DFT results

HSEsol gives TaVO4 (Pmn21, orthorhombic) (using the TaNbO4 cell parameters) a magnetic moment of 0.33 μB/atom.